Computed values

non-crystalline SiO₂ carrying 4.1 OH per nm² of surface, O atom (in ClHHfO; bonded to H and Hf) of the adsorbed product of the step (O)2HfCl2* + H2O → (O)2HfCl(OH)* + HCl (earlier: HfCl4 binds at O-H and loses Cl as HCl, then the grafted group loses Cl as HCl to another O-H), coverage 0.69 per nm² by PBEsol ΔSCF on r²SCAN+rVV10 geometries (remark: its lab check passed, but had no case like this; one small patch, and a learned potential made the glass; the surface is metastable, as it has a lower form; the product may have lower forms) -> core-level O 1s binding energy (from the vacuum level of the adsorbate-free surface, calibrated to one measured line) 537.94 eV, core-level O 1s binding-energy shift (relative to the substrate's own line) -0.22 eV